Calculated properties

According to HSE06 hybrid DFT, the nitrogen–zirconium complex (N_O–Zr_Si) in alpha-quartz SiO2 (P3221) (in its lowest form at each charge) (remark: depends on the cell's size; energies and stresses disagree on it; not checked against measurements) has a relaxation volume for q = +1, EF at the VBM of 7.2 Å^3 and a relaxation volume at charge +1, Fermi level at the bottom of the conduction band of 24.1 Å^3.
According to PW6B95-D3(BJ)//ωB97X-D3(BJ), the gas-phase abstraction Co(Me-amd)2 + H → Co(CH3NC(CH3)NCH2)(Me-amd) + H2 (Me-amd: N,N'-dimethylacetamidinate) (remark: the same calculation in ωB97M-V missed its lab check on activation energies; spin-contaminated; part of the path wasn't followed, so the barrier may be higher) has an enthalpy barrier at 298 K with respect to the free reactants on the triplet potential energy surface of -26.9 kJ mol⁻¹.